Formula & Symmetry & Method & Volume at 300 K with vibrations by PBEsol [Å³ per atom] \\
\hline
tetragonal K$_{3}$W$_{4}$O$_{12}$ & P4/mmm & PBEsol, at 300 K with vibrations & 12.47 \\
tetragonal Sc$_{2}$Pt$_{5}$Be$_{2}$Al & P4/mbm & PBEsol, at 300 K with vibrations & 14.38 \\
tetragonal Th$_{2}$Ir$_{2}$In & P4/mbm & PBEsol, at 300 K with vibrations & 22.65 \\
orthorhombic LaAgAu & Pnma & PBEsol, at 300 K with vibrations & 23.48 \\
ScRe3OsSi2 & Amm2 & PBEsol, at 300 K with vibrations & 15.32 \\